First-principles data

Task: estimate the r2SCAN result for a (010) slab of Cd2 Pb2 S3 Te1 (#8) (d_slab = 8.2 Å).
Answer: EA 3.2 eV